Simulation summary

## BaCa<sub>4</sub>Zn<sub>5</sub> in P4/mmm
DFT-r2SCAN results
unscreened plasma energy of free electrons: 4.73 eV
least unscreened plasma energy over polarisations: 3.50 eV
lowest plasmon: 9.33 eV
plasmonic quality −ε1/ε2 at 633 nm: 0.53
sunlight absorbed by an opaque piece: 31 %
daylight through a 10 nm film: 39 %

## AgAu<sub>2</sub>GeSe<sub>4</sub> in I222
r2SCAN+rVV10 results
states at the Fermi level: 0.69 per eV per atom

## BaIn<sub>2</sub>Sn in P2<sub>1</sub>/m
DFT-r2SCAN results
colour CIELAB (L*): 79
colour CIELAB (a*): 1
colour CIELAB (b*): -1
colour CIELAB (C*): 1

## KSr<sub>2</sub>OsO<sub>5</sub> in Immm
DFT-r2SCAN results
formation energy: -2.21 eV/atom